Calculated properties

When SnFeSbO₆ (P3̄1c, No. 163) is calculated with r²SCAN+U, the mean Bader charge (Fe) is 2.02 e, the mean Bader charge (Sn) is 2.56 e, the mean Bader charge (Sb) is 3.04 e and the mean Bader charge (O) is -1.27 e.

When PuAcK₂O₆ (P2₁/c, No. 14) is calculated with r2SCAN meta-GGA, the electron density of states mass is 14 m_e, the effective density of conduction states at 300 K is 1.4e+21 per cm³, the distance to the next conduction band of its spin is 0.00 eV, the hole mass is 1.9 m_e, the hole density of states mass is 2.6 m_e and the effective density of valence states at 300 K is 1.1e+20 per cm³.

When NaLa(SeO3)2 (P21/c) is calculated with r2SCAN meta-GGA, the electrons per atom (filled shells, La 5d) is 1.1, the band centre from the valence band top (filled shells, La 5d) is -3.23 eV, the electrons per atom (filled shells, La 4f) is 0.2, the band centre from the valence band top (filled shells, La 4f) is -2.12 eV, the electrons per atom (filled shells, Se 4p) is 2.2 and the band centre from the valence band top (filled shells, Se 4p) is -4.79 eV.

We ran r²SCAN+U on La2FeGeO6 (P-1) and found that its calculated least direct gap slope with log volume is 4.04 eV, its log moment slope with log volume is 0.01 and its hydrostatic bulk modulus is 163 GPa.

When AuPd₃YB (P6/mmm, No. 191) is calculated with r2SCAN meta-GGA, the interband ε2 (0.5 eV) is 35, the interband ε2 (0.75 eV) is 44, the interband ε2 (1 eV) is 39, the interband ε2 (1.25 eV) is 31, the interband ε2 (1.5 eV) is 28 and the interband ε2 (2 eV) is 15.

We ran r2SCAN meta-GGA on Au₂Ag₃Ge (Imma, No. 74) and found that its unscreened plasma energy of free electrons is 5.52 eV, its least unscreened plasma energy over polarisations is 4.57 eV, its plasmonic quality −ε1/ε2 at 633 nm is 0.54, its sunlight absorbed by an opaque piece is 32 %, its daylight through a 10 nm film is 26 % and its width of hyperbolic range is 0.00 eV.

We ran r2SCAN meta-GGA on OsGd₃O₇ (Amm2, No. 38) and found that its Curie Weiss temperature is -43 K.

When FeAcSbO₆ (P3̄1c, No. 163) is calculated with r²SCAN+U, the mean Bader charge (Fe) is 1.98 e, the mean Bader charge (Ac) is 2.43 e, the mean Bader charge (Sb) is 3.05 e and the mean Bader charge (O) is -1.24 e.